1. Pd8Ge2Sb in C2/m: DFT-r2SCAN volume-specific absorption cross-section σ_abs/V of a small sphere in H₂O (400–700 nm) 20 μm²/μm³, volume-specific absorption cross-section σ_abs/V of a small sphere in H₂O (700–1350 nm) 5.9 μm²/μm³
2. TaW3 in R-3m: DFT-r2SCAN volume-specific absorption cross-section σ_abs/V of a small sphere in H₂O (400–700 nm) 12 μm²/μm³, volume-specific absorption cross-section σ_abs/V of a small sphere in H₂O (700–1350 nm) 4.3 μm²/μm³
3. Sc2MgAu4Sn in R-3m: DFT-r2SCAN volume-specific absorption cross-section σ_abs/V of a small sphere in H₂O (400–700 nm) 19 μm²/μm³, volume-specific absorption cross-section σ_abs/V of a small sphere in H₂O (700–1350 nm) 4.5 μm²/μm³
4. Sr2Rh5B4 in Fmmm: DFT-r2SCAN volume-specific absorption cross-section σ_abs/V of a small sphere in H₂O (400–700 nm) 19 μm²/μm³, volume-specific absorption cross-section σ_abs/V of a small sphere in H₂O (700–1350 nm) 5.2 μm²/μm³
5. LaAg2As2 in I4/mmm: DFT-r2SCAN volume-specific absorption cross-section σ_abs/V of a small sphere in H₂O (400–700 nm) 13 μm²/μm³, volume-specific absorption cross-section σ_abs/V of a small sphere in H₂O (700–1350 nm) 6.4 μm²/μm³
6. HfNiRuAl in F-43m: DFT-r2SCAN volume-specific absorption cross-section σ_abs/V of a small sphere in H₂O (400–700 nm) 12 μm²/μm³, volume-specific absorption cross-section σ_abs/V of a small sphere in H₂O (700–1350 nm) 7.3 μm²/μm³
7. Ba4In6Bi7 in Im-3m: r²SCAN+rVV10 volume-specific absorption cross-section σ_abs/V of a small sphere in H₂O (400–700 nm) 14 μm²/μm³, volume-specific absorption cross-section σ_abs/V of a small sphere in H₂O (700–1350 nm) 4.6 μm²/μm³
8. V2Ni9Zn in P4/mmm: DFT-r2SCAN volume-specific absorption cross-section σ_abs/V of a small sphere in H₂O (400–700 nm) 8.9 μm²/μm³, volume-specific absorption cross-section σ_abs/V of a small sphere in H₂O (700–1350 nm) 2.1 μm²/μm³
9. Sc2In in P63/mmc: DFT-r2SCAN volume-specific absorption cross-section σ_abs/V of a small sphere in H₂O (400–700 nm) 18 μm²/μm³, volume-specific absorption cross-section σ_abs/V of a small sphere in H₂O (700–1350 nm) 5.4 μm²/μm³
10. NbRh5Ga4 in P4/mmm: DFT-r2SCAN volume-specific absorption cross-section σ_abs/V of a small sphere in H₂O (400–700 nm) 14 μm²/μm³, volume-specific absorption cross-section σ_abs/V of a small sphere in H₂O (700–1350 nm) 4.9 μm²/μm³
11. TaPd9Sn2 in P4/mmm: DFT-r2SCAN volume-specific absorption cross-section σ_abs/V of a small sphere in H₂O (400–700 nm) 12 μm²/μm³, volume-specific absorption cross-section σ_abs/V of a small sphere in H₂O (700–1350 nm) 2.6 μm²/μm³
12. NbNiRuZn in I-4m2: DFT-r2SCAN volume-specific absorption cross-section σ_abs/V of a small sphere in H₂O (400–700 nm) 9.7 μm²/μm³, volume-specific absorption cross-section σ_abs/V of a small sphere in H₂O (700–1350 nm) 3.6 μm²/μm³
13. Ni6Zn5In in Immm: DFT-r2SCAN volume-specific absorption cross-section σ_abs/V of a small sphere in H₂O (400–700 nm) 25 μm²/μm³, volume-specific absorption cross-section σ_abs/V of a small sphere in H₂O (700–1350 nm) 5.4 μm²/μm³
14. Hf2CoB2 in P4/mbm: DFT-r2SCAN volume-specific absorption cross-section σ_abs/V of a small sphere in H₂O (400–700 nm) 11 μm²/μm³, volume-specific absorption cross-section σ_abs/V of a small sphere in H₂O (700–1350 nm) 6.1 μm²/μm³
15. LaCu5Al7 in Imm2: DFT-r2SCAN volume-specific absorption cross-section σ_abs/V of a small sphere in H₂O (400–700 nm) 10 μm²/μm³, volume-specific absorption cross-section σ_abs/V of a small sphere in H₂O (700–1350 nm) 4.0 μm²/μm³
16. Nb6CS2 in P21/c: DFT-r2SCAN volume-specific absorption cross-section σ_abs/V of a small sphere in H₂O (400–700 nm) 12 μm²/μm³, volume-specific absorption cross-section σ_abs/V of a small sphere in H₂O (700–1350 nm) 3.9 μm²/μm³
17. Ca3AgSi3 in C2/m: DFT-r2SCAN volume-specific absorption cross-section σ_abs/V of a small sphere in H₂O (400–700 nm) 11 μm²/μm³, volume-specific absorption cross-section σ_abs/V of a small sphere in H₂O (700–1350 nm) 6.1 μm²/μm³
18. NdTiGe in P4/nmm: DFT-r2SCAN volume-specific absorption cross-section σ_abs/V of a small sphere in H₂O (400–700 nm) 15 μm²/μm³, volume-specific absorption cross-section σ_abs/V of a small sphere in H₂O (700–1350 nm) 5.5 μm²/μm³
19. Sr2Cu3Au in Fmmm: DFT-r2SCAN volume-specific absorption cross-section σ_abs/V of a small sphere in H₂O (400–700 nm) 24 μm²/μm³, volume-specific absorption cross-section σ_abs/V of a small sphere in H₂O (700–1350 nm) 11 μm²/μm³
20. Mg4Ag in I4/m: DFT-r2SCAN volume-specific absorption cross-section σ_abs/V of a small sphere in H₂O (400–700 nm) 5.5 μm²/μm³, volume-specific absorption cross-section σ_abs/V of a small sphere in H₂O (700–1350 nm) 1.9 μm²/μm³
21. Ca2Au2Al in C2/m: DFT-r2SCAN volume-specific absorption cross-section σ_abs/V of a small sphere in H₂O (400–700 nm) 30 μm²/μm³, volume-specific absorption cross-section σ_abs/V of a small sphere in H₂O (700–1350 nm) 5.0 μm²/μm³
22. Y4In3Ga in P4/mmm: DFT-r2SCAN volume-specific absorption cross-section σ_abs/V of a small sphere in H₂O (400–700 nm) 14 μm²/μm³, volume-specific absorption cross-section σ_abs/V of a small sphere in H₂O (700–1350 nm) 3.9 μm²/μm³
23. NbGeSb in P4/nmm: DFT-r2SCAN volume-specific absorption cross-section σ_abs/V of a small sphere in H₂O (400–700 nm) 5.6 μm²/μm³, volume-specific absorption cross-section σ_abs/V of a small sphere in H₂O (700–1350 nm) 2.6 μm²/μm³
24. La2PdZn in P21/m: DFT-r2SCAN volume-specific absorption cross-section σ_abs/V of a small sphere in H₂O (400–700 nm) 26 μm²/μm³, volume-specific absorption cross-section σ_abs/V of a small sphere in H₂O (700–1350 nm) 5.1 μm²/μm³